Formula, Space group, System, Functional, Remark, Result
amorphous In-Ga-Zn oxide (In:Ga:Zn = 1:1:4), -, "Ga atom (neighbours O at 1.82, 1.84 and 1.88 Å; nearest metal Zn at 2.64 Å; 2.6 Å from the defect) with the most spin in its sphere at an O vacancy holding one H (charge 0; as H on metal; the missing O was bonded to 2 Ga and 2 Zn; nearest metals Ga at 1.8 Å, Zn at 1.8 Å, Zn at 2.5 Å, Ga at 2.6 Å and Zn at 3.3 Å)", r²SCAN, a learned potential made the glass; it may ionize in a larger cell; this form is never the stable one in HSE06, s-orbital spin population in the atom's PAW sphere 0.074 electrons; atomic p spin population (PAW sphere) 0.087 electrons; d component of the site-projected spin magnetisation (PAW sphere) 0.015 electrons
amorphous SiOₓ with x = 1.5 (modelled as Si44O66), -, "reaction Si-Si + HCl → Si-Cl + H-Si of one molecule with one Si-Si bond, at one 2.38 Å bond picked for a low transition state, with the attacked Si bonded to 3 O and 1 Si, and the leaving Si to 2 O and 2 Si at angles of 108°, 108° and 115° to the bond", transition-state theory on r2SCAN+rVV10, not checked against measurements; the glass is a bond-switching model; other bonds change too; the highest of 2 saddles; no tunnelling or back reaction, "pre-exponential factor including the ZPE term at 25 °C (log10 of the value in s⁻¹) 13.2; decadic logarithm of the rate coefficient in s⁻¹ for a molecule in the site neighbouring the bond at 400 °C 4.1; log10 of the rate in s⁻¹, normalized per bond, at the equilibrium gas loading for 1 bar and 400 °C 0.1; pre-exponential factor including the ZPE term at 400 °C (log10 of the value in s⁻¹) 12.7; decadic logarithm of the rate coefficient in s⁻¹ for a molecule in the site neighbouring the bond at 900 °C 7.6; log10 of the rate in s⁻¹, normalized per bond, at the equilibrium gas loading for 1 bar and 900 °C 2.7"
"aqueous conversion of [Y(C6H4O2)(OH)(H2O)5] (dodecahedral, singlet, ligand bound by 2 phenolic O) to [Y(C6H4O2)(OH)(H2O)5] (square antiprismatic, singlet, ligand bound by 2 phenolic O)", -, "ligand, in any protonation state: catecholate", ωB97M-V/SMD//B3LYP-D4 with 12 explicit outer waters and a learned potential's vibrations, not checked against measurements; unsure by about 10 kJ/mol, standard ΔG at 25 °C 8.0 kJ/mol
HfZrO4, Pc, "Sc on Hf's site next to interstitial H, polar orthorhombic phase, Hf and Zr in alternate (001) planes, charge -1, spin 1/2, about C1 symmetry, nucleus: Zr with 7 O at 2.04 to 2.29 Å, 3.55 Å from the atom with the most spin", HSE06, this charge is never the stable one, ∫(ρ↑ − ρ↓) dV over the atom's Voronoi cell 0.008 electrons; s-orbital spin population in the atom's PAW sphere 0.003 electrons; N_d↑ − N_d↓ in the atom's PAW sphere 0.006 electrons
Nb2N, P-31m, "Ti migration by the vacancy mechanism, on Nb's site, paired with a vacancy of Nb", RPBE on r2SCAN geometries, not checked against measurements; activation energies built on it missed their lab check, "in-plane migration barrier, (001) plane 2.99 eV; upper limit on the migration energy for diffusion in all three dimensions 3.47 eV; energy of the highest solute–vacancy exchange transition state above the lowest-energy solute–vacancy pair 2.58 eV"
substitutional H on an O site (H_O) in low-density amorphous InGaZnO4 (5.24 g/cm³), -, "0 charge state, H–Ga bond lengths 1.67 Å and 1.90 Å, shortest H···O distance 2.66 Å", r²SCAN, a learned potential made the glass, Bader charge of H -0.46 e
α-AlF3(01-12) with one extra AlF3 formula unit, -, "reaction Al(dmae)2* + F* → AlF(dmae)2(g) (dmae = 2-dimethylaminoethoxide) at the added Al atom (originally bonded to 5 F), surface area of 1.92 nm² per cell", rev-vdW-DF2//r2SCAN+rVV10, not checked against measurements, energy to desorb the etch product 3.24 eV
C interstitial near the SiO2/4H-SiC(11-20) interface, -, "a-SiO2, 0.7 Å from interface 2, bonding 1 C + 1 O (charge +2) / 1 O + 2 Si (charge -2)", r²SCAN, one site in one model; one charge is only metastable; includes a wider rearrangement of the stack; the same calculation in HSE06 missed its lab check, (0/-1) charge transition level above the VBM of 4H-SiC 2.62 eV
"loss of one H atom from adsorbed HCOOH to the Ir(100) surface, leaving HCOO* and H*", -, -, rev-vdW-DF2, -, "O–H distance in the transition state, breaking bond 1.85 Å; imaginary frequency of the transition state (magnitude, rigid slab) 92 cm-1; transition-state net Bader charge of the adsorbate -0.42 e; zero-point energy correction to the forward activation energy -0.14 eV"
amorphous SiO2 with one OH group per six Si atoms (Si36O75H6 model), -, "reaction Si-O + H2S → Si-SH + H-O of one molecule with one Si-O bond, typical-bond average, N = 3", rev-vdW-DF2 on r2SCAN+rVV10 geometries, "barely checked against measurements; the glass is a bond-switching model; probably about 0.2 eV too low, to judge by coupled cluster on molecules; at some sites the attacked bond doesn't fully break", reaction barrier measured from the free molecule and the empty glass 2.09 eV; activation energy E_a from the lowest-energy pre-reaction state at the bond 2.17 eV
monoclinic ZrO2, #14, "Bi_{Zr} center, charge 0, spin 1/2, about C1 symmetry, nucleus: O with 2 Zr at 2.05 to 2.14 Å and 1 Bi at 2.13 Å, 2.13 Å from the atom with the most spin", HSE06, this charge is never the stable one, isotropic ¹⁷O HFCC -46.8 MHz; anisotropic ¹⁷O hyperfine coupling constant b (A∥ = a + 2b) -18.4 MHz; ¹⁷O quadrupolar coupling constant C_Q -4.19 MHz; quadrupolar asymmetry parameter η_Q 0.29; ∫(ρ↑ − ρ↓) dV over the atom's Voronoi cell 0.108 electrons; s-orbital spin population in the atom's PAW sphere 0.006 electrons
otherwise clean AlAs(110), -, "reaction AsH3(g) + Cl* → AsH2* + HCl(g) (exchange with a surface group; the molecule's H atom bonds to the surface group's Cl atom, and the rest of the molecule stays on the surface) at a surface Al atom, a neighbouring As bears H, 1.36 nm² cell", transition-state theory on rev-vdW-DF2//r2SCAN+rVV10, not checked against measurements; the barrier may be largely the molecule's release from another site; the products lie above the transition state; the saddle may be that of another motion, log10 of the reaction rate per free site (s⁻¹) from the gas phase at 1 Torr and 400 °C -4.4; log10 of the reaction rate per free site (s⁻¹) from the gas phase at 1 Torr and 550 °C -3.0; log10 of the reaction rate per free site (s⁻¹) from the gas phase at 1 Torr and 700 °C -2.1; lg(k/s⁻¹) for passage over the barrier from the adsorbed state at 400 °C 0.0; lg(k/s⁻¹) for passage over the barrier from the adsorbed state at 550 °C 2.4; lg(k/s⁻¹) for passage over the barrier from the adsorbed state at 700 °C 4.0